Computed values

We ran ωB97M-V/SMD//B3LYP-D4 on the aqueous cleavage of the Si-O bond of SiF2-O in the ring SiF2O(SiH2O) (a cluster model of strained SiO2) by F⁻ (plus 3 explicit H2O, etchant conc. 1 M, proceeding associatively) (remark: this method missed its lab check; rough, as its top isn't a saddle) and found that its activation free energy at 25 °C (largest rise from the reactants or any earlier minimum) is 33.8 kJ mol⁻¹, its common logarithm of the transition-state theory (TST) rate per bond per second in 1 molar etchant at 25 °C is 6.9 and its log_10 of the second-order transition-state theory rate constant per bond in M⁻¹ s⁻¹ (25 °C, dilute limit) is 6.9. When gaseous Al(Me-amd)2 (name: bis(N,N'-dimethylacetamidinato)aluminium) is calculated with ωB97M-V//ωB97X-D3(BJ) (remark: not checked against measurements), the adiabatic ionization energy is 3.43 eV. When an In atom (bonded to 5 O; 3.40 Å from the defect) at interstitial H (charge -1; as a hydroxyl; nearest metals Ga at 2.5 Å, Ga at 2.6 Å, In at 2.9 Å, In at 3.1 Å and Ga at 3.3 Å) in amorphous indium gallium oxide with an atomic In:Ga ratio of 1:2 is calculated with LAK on r²SCAN geometries (remark: such values missed their lab check, which had only other elements; a learned potential made the glass; it may ionize in a larger cell; metals trap two of the electrons, and in HSE06 such forms are almost never as stable as charge +1), the ¹¹⁵In nuclear quadrupole coupling constant (C_Q) is -210 MHz. We ran r²SCAN+rVV10 on the ligand transfer O* + Hacnac → O-H* + acnac* (acnac = 4-iminopent-2-en-2-olate), which hands acnac to a top Ti atom (originally bonded to 5 O) on bare rutile TiO2(110) (1.15 nm² cell) (remark: not checked against measurements; sensitive to the slab's thickness) and found that its activation energy from the adsorbed state is 0.63 eV, its apparent activation barrier relative to the separated reactants is -1.49 eV and its reverse barrier is 0.31 eV. We ran HSE06 ΔSCF on r²SCAN geometries on Li on the Ga site adjacent to Sc on the Ga site (Li_Ga–Sc_Ga) in GaN (charge -2, atom: Sc with 4 N at 1.98 to 2.12 Å, part of the defect) (remark: such values missed their lab check, which had only other elements) and found that its Sc 2p BE shift referenced to the scandium-on-gallium defect with charge 0 is -1.08 eV. When an I atom (bonded to Ti) of intact adsorbed TiI4 on hydroxylated (-111) surface of monoclinic HfO2 with 2.3 terminal and 2.3 bridging OH groups per nm² (surface coverage 0.76 nm⁻²) is calculated with HSE06 ΔSCF on r²SCAN+rVV10 geometries (remark: not checked against measurements; a bond of the surface opens), the core-level I 3d5/2 binding-energy shift (relative to I bonded to Ti in gaseous titanium tetraiodide) is -1.56 eV. We ran LAK on r²SCAN geometries on an O atom (bonded to 4 In at 2.10 to 2.35 Å) in amorphous indium gallium oxide with an atomic In:Ga ratio of 3:1 (melt-quench model no. 7, without defects) (remark: such values missed their lab check; a learned potential made the glass) and found that its ¹⁷O C_Q is 2.60 MHz. When the reaction ScI3* + SiH3* → ScI2* + SiH3I* on Sc/Si-terminated ScSi(010) (axes c < a < b) is calculated with harmonic transition-state theory on optB88-vdW//rev-vdW-DF2 (remark: the same calculation in rev-vdW-DF2 missed its lab check on barriers; the barrier may be too low, as DFT didn't follow the whole path; the path's real top is probably higher; only an estimate, as no saddle converged), the log10(kf/s⁻¹) at 200 °C, per site at unit coverages is -4.6, the log10(kf/s⁻¹) at 300 °C, per site at unit coverages is -1.5 and the log10(kf/s⁻¹) at 400 °C, per site at unit coverages is 0.8. We ran binary-encounter-Bethe (BEB) theory on G0W0 levels//ωB97X-D3(BJ) on gaseous InMe2(Me-amd) (name: (N,N'-dimethylacetamidinato)dimethylindium) (remark: this method missed its lab check) and found that its σ_max (total electron-impact ionization) is 27.4 Å². When an O atom (bonded to 3 Ga at 1.86 to 1.90 Å) (the higher in coupling of 2 such) in amorphous gallium zinc oxide with an atomic Ga:Zn ratio of 2:1 (melt-quench model no. 6, without defects) is calculated with r²SCAN with semicore states (remark: such values missed their lab check; a learned potential made the glass), the ¹⁷O C_Q is 6.30 MHz. When a metal with a share of the trapped electrons at an O vacancy holding one H (charge -1; with two electrons trapped on metals) in amorphous 3:1:1 indium-gallium-zinc oxide is calculated with r²SCAN ΔSCF (remark: not checked against measurements; a learned potential made the glass; without the cell's charged background, about 0.2 eV higher per unit of positive charge; most sites may ionize in a larger cell; some sites include a lasting rearrangement of the glass; most sites are probably less stable than at charge +1), the In 3d core-level shift (CLS) averaged over 33 In sites and referenced to the mean In binding energy in the defect-free film is -0.42 eV, the lowest In 3d chemical shift from the mean indium binding energy in the defect-free film (33 sites where the atom is indium) is -0.98 eV, the maximum ΔEB(In 3d) over 33 In-occupied sites, referenced to the mean for In in the defect-free film is -0.07 eV, the mean In 3d core-level binding-energy shift over the 7 sites bonded to 3 O (relative to the In mean in the defect-free film) is -0.62 eV, the mean In 3d core-level binding-energy shift over the 21 sites bonded to 4 O (relative to the In mean in the defect-free film) is -0.39 eV and the mean In 3d core-level binding-energy shift over the 3 sites bonded to 5 O (relative to the In mean in the defect-free film) is -0.33 eV. When the etch step NF3(g) → F (on 2 Zn) + NF2 (on 1 O) (NF3 breaking its N-F bond) on unpassivated surface of amorphous InGaZnO4 (simulation cell of 1.16 nm²) is calculated with r²SCAN+rVV10 (remark: one patch of a glass that a learned potential made), the ZPE(TS) − ZPE(adsorbed reactant) is -0.03 eV, the zero-point energy correction to the TS energy with respect to the isolated reactants is 0.00 eV, the ΔZPE_ads (before reaction) is 0.03 eV and the ZPE(product) − ZPE(separated reactants) is 0.02 eV. When O on C's site next to Sc on Si's site in 4H-SiC (space group P63mc) (in its lowest form at each charge) is calculated with HSE (remark: not checked against measurements), the relaxation volume at charge +1, Fermi level at the top of the valence band is 6.2 Å^3, the relaxation volume for q = +1, EF at the CBM is 6.6 Å^3, the strain derivative of the defect formation energy, dE_f/dε, for biaxial tension in the (001) plane, q = +1, EF at the VBM is -264 meV/%, the strain derivative of the defect formation energy for uniaxial stress along [100] (tensile strain positive), charge state +1, EF at the VBM, minimum over defect orientations is -123 meV/% and the max ∂E_form/∂ε for [100] uniaxial stress, tension positive, maximum taken over orientations, charge state q = +1, εF = VBM is -67 meV/%. We ran HSE06 on r²SCAN geometries on 3C-SiC (F-43m) containing 1.5×10²¹ cm⁻³ of substitutional Be_Si (3.12% of the Si sublattice) (ordered neutral dopants, r2SCAN lattice parameters of the pristine host, site symmetry 3m, spin-orbit coupling neglected) (remark: not checked against measurements; another form is close in energy, and other methods may prefer it; unreliable, as the coarse k-mesh may polarize the carriers falsely; its carriers are neither clearly free nor bound) and found that its net magnetisation per impurity atom is 2 μB, its atom-resolved magnetic moment M(Be) is 0.07 μB and its magnetic moment on the atoms neighboring Be is 0.63 μB. When the reaction Ni(CH2CHCH2)(Cp)* → Ni(CH2CHCH2)* + (Cp)* on Si-terminated NiSi2(111) precovered with 15.6 Ni per nm² (in-plane cell area 1.15 nm²) is calculated with rev-vdW-DF2 (remark: this method missed its lab check on clean surfaces' barriers; close to its periodic image, so may depend on the cell's size), the ETS − EIS, with the adsorbed reactant as initial state is 0.16 eV and the TS energy vs. gas-phase reactant is -2.31 eV. We ran r²SCAN on r²SCAN+rVV10 geometries on the reaction Si-Si + NH3 → Si-NH2 + H-Si of one molecule with one Si-Si bond in amorphous SiO_x network with stoichiometry x = 1.75 (represented by Si40O70) (at a 2.31 Å bond chosen as representative, where the Si under attack is bound to 3 O and 1 Si and the departing Si to 3 O and 1 Si, the latter's back bonds at 104°, 112° and 113° to the bond) (remark: not checked against measurements; the glass is a bond-switching model; other bonds change too) and found that its energy of the molecular precursor state relative to the gas-phase molecule plus the empty glass is 0.68 eV. We ran TASK on r²SCAN geometries on AlSb:O (F-43m, N_O = 5.4×10²⁰ cm⁻³, 3.12% of Sb sites) (neutral dopant superlattice, lattice fixed at the undoped r2SCAN+rVV10 value, 3m site, without SOC) (remark: not checked against measurements) and found that its calculated average energy of the lowest majority-spin dopant band in the gap above the VB edge is 0.44 eV, its calculated onset of the lowest majority-spin impurity band in the gap relative to E_VBM is 0.30 eV, its calculated majority-spin lowest impurity band in the gap, top above the valence band maximum is 0.48 eV, its occupation of the lowest in-gap majority-spin impurity band is 100 %, its share on O of the lowest majority-spin impurity band in the gap is 6 % and its oxygen-neighbour weight of the lowest majority-spin impurity band in the gap is 27 %. We ran r²SCAN on an Ag atom dissolved interstitially in amorphous Ga2O3 (EF at midgap) (remark: not checked against measurements; a learned potential made the glass) and found that its equilibrium charge state is 1 e. When the band of the bend of CH bonded to two C and Ru (mixed with the C-C stretch of CH bonded to two C and Ru; the 3rd highest in wavenumber of 6 such; 2 modes per cell) at the reacting site after the step RuCp2 → Ru(C5H5)* + C5H5* on bare Cu(111) (0.9 nm² cell) is calculated with rev-vdW-DF2 (remark: such values missed their lab check in r2SCAN+rVV10; the product may have lower forms), the intensity-weighted band centre (harmonic) is 1034 cm-1. When Hf on the Ge site adjacent to a Ge-site vacancy (Hf_Ge–V_Ge) in alpha-quartz GeO2 (charge -1, spin 1/2, about C1 symmetry, nucleus: O with 1 Ge at 1.70 Å and 1 Hf at 2.10 Å, part of the defect, 2.51 Å from the atom with the most spin) is calculated with HSE, the a_iso(¹⁷O) is -8.87 MHz, the ¹⁷O anisotropic hfi parameter (A∥ − a)/2 is -4.33 MHz, the ¹⁷O nuclear quadrupole coupling e²Qq/h is -6.91 MHz, the EFG asymmetry (Vxx − Vyy)/Vzz is 0.05, the atomic spin population (Voronoi partitioning) is 0.024 electrons and the local s-channel spin population (PAW-sphere projection) is 0.001 electrons. We ran r²SCAN+rVV10 on the band of the Si-O stretch of OH bonded to Hf and Si (mixed with the motion of the slab's own bonds; bend of OH bonded to Si; 2 modes per cell) at the reacting site after the step O-HfCl3* + N2H4 → O-HfCl2(NHNH2)* + HCl (earlier: HfCl4 binds at O-H and loses Cl as HCl) on SiO2(101) (α-cristobalite, 4.9 single silanols/nm²) (in-plane cell area of 1.6 nm²) (remark: not checked against measurements; the product may have lower forms; less sure, as it couples to atoms that were held) and found that its infrared intensity per cell for polarization perpendicular to the surface is 47 km/mol. We ran DD-PBE0 + transition-state theory with r²SCAN prefactors on interstitial hydrogen in amorphous indium zinc oxide (In:Zn = 1:2) (averaged over samples) (remark: a learned potential made the glass; the activation energy is too high, to judge by measurements) and found that its log10 of the defect diffusion coefficient in cm²/s for charge state +1 at 100 °C is -17.1, its log10 of the defect diffusion coefficient in cm²/s for charge state +1 at 200 °C is -13.7, its log10 of the defect diffusion coefficient in cm²/s for charge state +1 at 300 °C is -11.5 and its log10 of the defect diffusion coefficient in cm²/s for charge state +1 at 400 °C is -10.0. We ran rev-vdW-DF2 on SiF3N(CH3)2(a) → N(CH3)2(a) + SiF3(a), Ti5Si3(0001), Si/Ti termination (remark: this method missed its lab check; the program warned about an electronic state) and found that its ETS − EIS, with the adsorbed reactant as initial state is 0.53 eV and its TS energy vs. gas-phase reactant is -1.57 eV. When an O atom (bonded to 3 Ga at 1.87 to 1.89 Å) in amorphous gallium zinc oxide with an atomic Ga:Zn ratio of 1:1 (melt-quench model no. 6, without defects) is calculated with r²SCAN with semicore states (remark: such values missed their lab check; a learned potential made the glass), the ¹⁷O C_Q is 5.35 MHz. When the aqueous equilibrium [MoO(OH)3(H2O)] + C6H8O7 ⇌ [MoO(C6H5O7)(H2O)2] + 2 H2O (ligand, in any protonation state: citrate) is calculated with ωB97M-V/SMD//B3LYP-D4 with 12 explicit outer waters (remark: not checked against measurements, and ωB97M-V/SMD's mean absolute error on binding constants is 2.5 log units), the logarithmic equilibrium constant log K at 25 °C is 7.7 and the standard free energy of reaction (ΔG°_r, 25 °C) is -44.1 kJ mol⁻¹. When the ligand transfer F* + Hhfac → hfac* + HF, which hands hfac to the added Ga atom (originally bonded to 6 F) on GaF3(01-12) with one added GaF3 unit (2.01 nm² cell) is calculated with ωB97M-V//r²SCAN+rVV10 (remark: not checked against measurements), the adsorption energy before reaction (negative if bound) is -1.05 eV and the overall reaction energy for the lowest-energy surface structure found, separated reactants to separated products is -0.58 eV. We ran r²SCAN on W replacing Si at a (011) twin boundary in NiSi (MnP-type) (solute coverage of 1.51 nm⁻²) (remark: not checked against measurements) and found that its segregation energy relative to the equivalent site in bulk NiSi (negative if bound), most stable site is -0.05 eV. We ran LAK on r²SCAN geometries on an O atom (bonded to 1 In and 2 Ga at 1.82 to 2.14 Å) in amorphous In-Ga-Zn oxide (In:Ga:Zn = 1:4:1) (defect-free, quenched sample 3) (remark: such values missed their lab check; a learned potential made the glass) and found that its ¹⁷O C_Q is 5.07 MHz. When a free-standing 1.57 nm diameter [100] nanowire of TiSi2 (space group Fddd) (bulk lattice parameters ordered a < b < c, periodic unit Ti22Si44 with 66 atoms) is calculated with RPBE on rescaled r²SCAN geometries (remark: not checked against measurements; partly reconstructed from the ideal cut), the E − E_bulk per atom at 0 K is 0.380 eV/atom and the effective surface energy γ_eff at 0 K (excess energy per nominal area) is 1.67 J m⁻². When an NbOI2-type monolayer of NbOClBr (Cl above, Br below) (relaxed from a polar start) is calculated with GGA-PBEsol (remark: not checked against measurements), the VB edge position relative to E_vac on the upper side is -6.015 eV and the E_CBM w.r.t. the vacuum above the top surface is -5.226 eV. When MoF6 adsorbed on the Mo(110) surface precovered with 5.3 × 10^14 CO/cm² (in-plane cell area 1.12 nm²) is calculated with r²SCAN+rVV10//rev-vdW-DF2 (remark: the same calculation in rev-vdW-DF2 missed its lab check on clean surfaces; the layer rearranges into a higher form than its reference, and a lower one may exist; an adsorbed state may be short-lived), the adsorption energy, with more negative values meaning stronger binding is -2.80 eV and the change in adsorption energy relative to the clean surface (positive = weaker binding) is 0.58 eV. When the reaction Ga(C2H5)3(g) → Ga(C2H5)2* + C2H5* (dissociative adsorption) at two atoms of one trimer (bare As and bare As) on clean InAs(111)B(2×2) slab (A = 1.92 nm² per surface cell) is calculated with HSE06-D3(BJ)//r²SCAN+rVV10 (remark: not checked against measurements; other bonds change too), the reaction energy relative to the separated reactants is -0.42 eV.